r2SCAN shifted to the HSE06 gap predicts that ScPaS3 (Cmcm) has a refractive index at 589 nm for light polarized along a of 1.53, a refractive index n along [010] at λ = 589 nm of 1.55 and a RI at 589 nm (along c) of 1.75.